DFT results

We ran rev-vdW-DF2 on CH3CNHC adsorbed on the Ru(0001) surface (remark: this method missed its lab check) and found that its formation energy (against CH4(g), NH3(g) and H2(g)) is 2.88 eV.

We ran r2SCAN+rVV10//rev-vdW-DF2 on adsorbed cyclo-C(CH3)CH2CHCHCHCH on the (110) surface of molybdenum (remark: the same calculation in rev-vdW-DF2 missed its lab check) and found that its formation energy (against CH4(g) and H2(g)) is 5.15 eV.